Task: estimate the DFT-PBE result for a (010) slab of silicon carbide (space group Cm) (5.6 Å thick).
Answer: work function 4.82 eV
In experiments on SiC (4H, P63mc), the work function is 4.5 eV.